Computed values

Q: What does r2SCAN meta-GGA give for a neutral Co-on-Pd antisite (site 1 of 2) in RuCoPd2Si8 (P2/m) (24-atom cell)?
A: The density of states within about 0.4 eV of the Fermi level is 0.308 states/eV per atom.

Q: What does DFT (PBEsol) give for Ti5CN4 (R-3m)?
A: The density of states within about 0.4 eV of the Fermi level is 0.373 states/eV per atom.

Task: estimate the r2SCAN+rVV10 result for NbTi2Hf2N5 (Imm2).
Answer: density of states within about 0.4 eV of the Fermi level 0.419 states/eV per atom

Q: What does r2SCAN meta-GGA give for Hf2Zr2CN3 (R-3m)?
A: The density of states within about 0.4 eV of the Fermi level is 0.245 states/eV per atom.

Q: What does DFT (PBEsol) give for the point defect Ga_{Mg} in ordered Sc3Mg0.5Cd0.5C (Fm-3m) (substitution level 1/4) (remark: doubtful)?
A: The density of states within about 0.4 eV of the Fermi level is 0.878 states/eV per atom.

Task: estimate the TPSS result for ordered Ta0.5Nb0.5N (Pm).
Answer: density of states within about 0.4 eV of the Fermi level 0.124 states/eV per atom

Task: estimate the DFT (PBEsol) result for the point defect V_{Ge}[0] in PdPtGeSi (Pmc21) (32-atom simulation cell).
Answer: density of states within about 0.4 eV of the Fermi level 0.255 states/eV per atom

Task: estimate the r2SCAN meta-GGA result for Al3PtPd3Ge (R3).
Answer: density of states within about 0.4 eV of the Fermi level 0.211 states/eV per atom

Q: What does DFT (PBE) give for the point defect Mo_{Ti} (site 2 of 2) in Ti3WC4 (R-3m) (substitution level 1/12)?
A: The density of states within about 0.4 eV of the Fermi level is 0.331 states/eV per atom.

Task: estimate the PBE+D3(BJ) result for a neutral S vacancy (site 4 of 7) in Mo3VS7Se (Cm) (24-atom cell).
Answer: density of states within about 0.4 eV of the Fermi level 0.344 states/eV per atom

Task: estimate the DFT (PBEsol) result for the point defect Bi_{S} (site 6 of 8) in Mo2WNbS8 (P1) (substitution level 1/16) (remark: doubtful: the average over energy may be far from the value at the Fermi level itself, and can even change the other way).
Answer: density of states within about 0.4 eV of the Fermi level 0.249 states/eV per atom

Q: What does MS2 give for the point defect Zn_{Al} in Al4CuRh (I422) (substitution level 1/16)?
A: The density of states within about 0.4 eV of the Fermi level is 0.415 states/eV per atom.

Q: What does r2SCAN meta-GGA give for Sb substituting for Sn (site 3 of 4) in Pd4AuAgSn4 (Pm) (25% Sb)?
A: The density of states within about 0.4 eV of the Fermi level is 0.302 states/eV per atom.

Q: What does r2SCAN meta-GGA give for CoPt2Si6 (Immm)?
A: The density of states within about 0.4 eV of the Fermi level is 0.155 states/eV per atom.

Q: What does DFT (PBEsol) give for the point defect V_{Ge}[0] (site 1 of 4) in ordered WGe0.8Si1.2 (P1) (30-atom simulation cell)?
A: The density of states within about 0.4 eV of the Fermi level is 0.321 states/eV per atom.

Q: What does r2SCAN meta-GGA give for the point defect N_{C} (next to 1 Si) in Pt2Si3C3Sn2 (P3m1) (substitution level 1/12)?
A: The density of states within about 0.4 eV of the Fermi level is 0.201 states/eV per atom.

Task: estimate the DFT-LDA result for the point defect V_{Ti}[0] in SnTiS3Te (P3m1) (24-atom simulation cell).
Answer: density of states within about 0.4 eV of the Fermi level 0.199 states/eV per atom

Q: What does r2SCAN meta-GGA give for NbHf2TiO8 (Pmmm)?
A: The density of states within about 0.4 eV of the Fermi level is 0.298 states/eV per atom.

Q: What does DFT (PBE) give for a neutral Ru-on-Si antisite in Ru2Si (Pnma) (24-atom cell)?
A: The density of states within about 0.4 eV of the Fermi level is 0.737 states/eV per atom.

Q: What does DFT (PBE) give for the point defect Pd_{Ni} in NiTiSi2 (P4/mmm) (substitution level 1/8)?
A: The density of states within about 0.4 eV of the Fermi level is 0.523 states/eV per atom.

Q: What does DFT (PBEsol) give for the point defect Ni_{Fe}[0] in FeNi (P-6m2) (36-atom simulation cell)?
A: The density of states within about 0.4 eV of the Fermi level is 1.040 states/eV per atom, the spin polarisation near the Fermi level is -37.38 % and the largest spin moment on one atom is 2.469 μB.

Q: What does r2SCAN meta-GGA give for VFeLiO4 (Cmcm) (remark: doubtful)?
A: The density of states within about 0.4 eV of the Fermi level is 0.226 states/eV per atom and the spin polarisation near the Fermi level is -95.04 %.

Q: What does DFT-LDA give for cubic BaPbO3 (Pm-3m) (remark: doubtful)?
A: The density of states within about 0.4 eV of the Fermi level is 0.096 states/eV per atom.

Task: estimate the PW91 result for ordered Zr0.4Ti0.6N (R-3m).
Answer: density of states within about 0.4 eV of the Fermi level 0.386 states/eV per atom